Computed values

Within DFT-HSE06, Zn substituting for Sn in YRh2Sn [P4/mmm] (1 in 8) is found to have an average DOS within approximately ±0.4 eV of the Fermi level of 0.367 states/eV per atom.
The (111) surface of Ru3V [Pm-3m] (d_slab = 13.0 Å) was studied in rMS-RPBEl, where its work function equals 4.62 eV.
Within DFT-HSE06, Ni2TiHfGe4 [P4mm] is found to have an average DOS within approximately ±0.4 eV of the Fermi level of 0.443 states/eV per atom.
Within r2SCAN+rVV10, an Ag_{Cu} center in Bi3CuLa5 [P63/mcm] (1-in-4 replacement) is found to have an average DOS within approximately ±0.4 eV of the Fermi level of 0.978 states/eV per atom.
Within DFT-PBEsol, a neutral V_{Cl} center (next to 1 Cd and 2 Mg) in a sheet of Cd2MgCl6 (27 atoms per supercell) (remark: doubtful) is found to have an EA of 4.47 eV.
Within DFT-PBEsol, CsVS2O8 [P-3] is found to have a calculated largest eigenvalue gap in the neighborhood of the Fermi level of 2.334 eV and a calculated gap between the highest occupied and lowest unoccupied levels of 0.000 eV.
The (10-10) surface of InCoSc3 [P63/mmc] (d_slab = 17.7 Å) was studied in GAM, where its average DOS within approximately ±0.2 eV of the Fermi level equals 0.932 states/eV per atom.
Within DFT-HSE06, Ba4MnTaO8 [Cmmm] is found to have a calculated largest eigenvalue gap in the neighborhood of the Fermi level of 2.572 eV, a calculated gap between the highest occupied and lowest unoccupied levels of 2.572 eV and a maximum spin magnetic moment on a single atom of 3.787 μ_B.
The (11-20) surface of Ti4C2AsP [P-6m2] (d_slab = 4.7 Å) was studied in DFT-HSE06 (remark: doubtful), where its average DOS within approximately ±0.2 eV of the Fermi level equals 0.223 states/eV per atom.
NiCo4 [I4/m] was studied in DFT-HSE06 (remark: doubtful: the cell isn't fully relaxed), where its calculated band-gap energy equals 0.00 eV.
A Mg_{Ag} center (site 3 of 4) in Ag2Pt3 [P1] (1-in-12 replacement) was studied in DFT-HSE06, where its average DOS within approximately ±0.4 eV of the Fermi level equals 0.523 states/eV per atom.
Within DFT-r2SCAN, the (10-10) surface of TiNb2Ru3 [P-3m1] (11.4 Å film) is found to have an average DOS within approximately ±0.2 eV of the Fermi level of 0.741 states/eV per atom.
Within DFT-HSE06, the (001) surface of TaSr2N3 [C2/c] (d_slab = 12.5 Å) is found to have a calculated Eg^dir of 2.727 eV.
Within PET-OMat-S+D3(BJ) (machine-learned potential), a neutral Hf_{Bi} center in Bi2Ni2HfMg [Fdd2] (24-atom simulation cell, with respect to the elemental phases) is found to have an E_f of 1.51 eV.
Within PBEsol+D3, the (11-20) surface of CsO3Br [R3m] (12.9 Å film) is found to have an EA of 1.65 eV.
Within DFT-HSE06, a Pb_{Ge} center in Sn4GeSi3 [Amm2] (1-in-4 replacement) is found to have a calculated largest eigenvalue gap in the neighborhood of the Fermi level of 0.428 eV and a calculated gap between the highest occupied and lowest unoccupied levels of 0.428 eV.
Within DFT-HSE06, the (110) surface of IrMoZrHf [F-43m] (d_slab = 4.6 Å) is found to have a work function of 4.12 eV.
Mg3ZnS4 [Fmm2] was studied in DFT-r2SCAN, where its calculated band-gap energy equals 3.73 eV.
PtSeTe [P3m1] was studied in r2SCAN+rVV10, where its average DOS within approximately ±0.4 eV of the Fermi level equals 0.337 states/eV per atom.
Within PET-OMat-S (machine-learned potential), Sn6Au3Pd [P3m1] is found to have a ΔEf of -0.23 eV/atom.
Within DFT (LDA), a Sb_{Se} center (site 2 of 2) in a sheet of Mo2SSe2Te (1-in-12 replacement) (remark: doubtful) is found to have a work function of 4.96 eV.
Within DFT-r2SCAN, a Pb_{Mo} center in Ni2Ru2Mo [I4mm] (1-in-5 replacement) is found to have a cell parameter a of 2.670 Å, a c of 18.30 Å, a mean dopant–neighbour distance over the 12 closest atoms of 2.792 Å and a volume change per atom of 2.355 %.
Within DFT-r2SCAN, a (10-10) film of Zr2CoGa3 (about 9 Å thick (on the ordered crystal's own axes), with Sn for the outermost Ga) is found to have an average DOS within approximately ±0.2 eV of the Fermi level of 0.841 states/eV per atom.
Within MACE-MPA-0 (machine-learned potential), a neutral V_{As} center in Rh7Mg4As6 [Im-3m] (34-atom simulation cell, with respect to the elemental phases) is found to have an E_f of 2.26 eV.
The (100) surface of CuPtW [P4/nmm] (d_slab = 4.1 Å) was studied in r2SCAN+rVV10, where its average DOS within approximately ±0.2 eV of the Fermi level equals 0.723 states/eV per atom.
Within AM05, a Lu_{Au} center in Au2Ti [I4/mmm] (1-in-18 replacement) is found to have an average DOS within approximately ±0.4 eV of the Fermi level of 0.865 states/eV per atom, a DOS spin polarization near EF of 20.52 %, a total spin magnetic moment of the cell of 5.543 μ_B and a maximum spin magnetic moment on a single atom of 0.688 μ_B.
Within DFT (LDA), a Ca_{Ga} center (site 2 of 2) in Ga4SrO7 [C2/c] (1-in-8 replacement) is found to have a total spin magnetic moment of the cell of 1 μ_B and a maximum spin magnetic moment on a single atom of 0.464 μ_B.
A film with its surfaces parallel to the (0001) planes of Sn3Cu2 (approx. thickness 13 Å, Sb instead of the outermost Sn) was studied in MVS (remark: doubtful), where its work function equals 4.91 eV.
Within HISS, Li substituting for Al in fluorite-type PtAl2 [Fm-3m] (1 in 16) is found to have an average DOS within approximately ±0.4 eV of the Fermi level of 0.327 states/eV per atom.
A P_{Si} center (site 5 of 8) in GeSi8C [Imm2] (1-in-40 replacement) was studied in DFT-HSE06, where its average DOS within approximately ±0.4 eV of the Fermi level equals 0.106 states/eV per atom.
A neutral V_{Bi} center (site 1 of 3) in Bi4Au2Rh [C2/m] (28 atoms per supercell) was studied in MS-PBEl, where its average DOS within approximately ±0.4 eV of the Fermi level equals 0.517 states/eV per atom.
Within DFT-PBEsol, Sn2Ti2Sc2O [I4/mmm] is found to have a cell volume per atom of 17.9 Å^3/atom.